Task: estimate the r2SCAN+SOC result for B2 PdCu (Pm-3m).
Answer: average DOS within approximately ±0.4 eV of the Fermi level 0.968 states/eV per atom

Q: What does r2SCAN+D3(BJ) give for a neutral Ag-on-Au antisite (next to 6 Ag, 4 Au and 2 Ga) in Au5Ag6Ga (C2/m) (36-atom cell)?
A: The average DOS within approximately ±0.4 eV of the Fermi level is 0.270 states/eV per atom.

Task: estimate the HSE06 result for a neutral Pt antisite on the Bi site (Pt_Bi) (next to 1 Bi and 3 Pd) in PtPd3Bi8 (#148) (supercell size: 24 atoms).
Answer: average DOS within approximately ±0.4 eV of the Fermi level 0.400 states/eV per atom

Task: estimate the r²SCAN result for a neutral H interstitial in BaPd2Bi3 (R-3m) (24-atom cell).
Answer: average DOS within approximately ±0.4 eV of the Fermi level 0.365 states/eV per atom

Q: What does PBEsol give for Ti2Cu3Al (#194)?
A: The average DOS within approximately ±0.4 eV of the Fermi level is 0.910 states/eV per atom, the spin polarization ratio near the Fermi energy is 19.95 % and the maximum local spin moment is 0.990 μB.

Q: What does PBEsol give for a neutral vacancy on the Sc sublattice (V_Sc) in LaSc2Ga2 (#139) (supercell size: 25 atoms)?
A: The average DOS within approximately ±0.4 eV of the Fermi level is 1.070 states/eV per atom.

Task: estimate the PBEsol result for MgSc3Au2 (#26).
Answer: average DOS within approximately ±0.4 eV of the Fermi level 0.716 states/eV per atom

Q: What does HISS give for a P-on-N substitution (P_N) (site 3 of 6) in Nb6WCN6 (#8) (1 of 12 replaced)?
A: The average DOS within approximately ±0.4 eV of the Fermi level is 0.048 states/eV per atom.

Q: What does BEEF-vdW give for Sr2MgIn7 (#115)?
A: The average DOS within approximately ±0.4 eV of the Fermi level is 0.330 states/eV per atom.

Q: What does r2SCAN+rVV10 give for Hf3RhCu2Al3 (#157)?
A: The average DOS within approximately ±0.4 eV of the Fermi level is 0.566 states/eV per atom.

Q: What does r2SCAN+SOC give for V7Sn (#139)?
A: The average DOS within approximately ±0.4 eV of the Fermi level is 1.099 states/eV per atom.

Task: estimate the HSE06 result for a Cu-on-Au substitution (Cu_Au) in LaAu2Ge2 (#139) (1 of 10 replaced).
Answer: average DOS within approximately ±0.4 eV of the Fermi level 0.222 states/eV per atom